Simulation summary

- amorphous-phase InGaZnO4, O atom (neighbours Ga at 1.84 Å (which has 4 O), Ga at 1.93 Å (4 O), Zn at 2.11 Å (5 O), In at 2.39 Å (4 O); 2.43 Å from the defect) at an O vacancy holding one H (charge +1; as H on metal; the missing O was bonded to 3 In and 1 Ga; nearest metals In at 1.9 Å, In at 2.1 Å, Ga at 2.4 Å, In at 2.4 Å and Ga at 3.3 Å): DFT-r2SCAN (remark: not checked against measurements; a learned potential made the glass; includes a lasting rearrangement of the glass; without the cell's charged background, about 0.2 eV higher per unit of positive charge; with the core hole its sign may differ) O 1s BE shift (initial state only) vs. mean O BE of the defect-free film 0.56 eV, initial-state O 1s core-level binding energy shift relative to the same atom in the defect-free structure 0.89 eV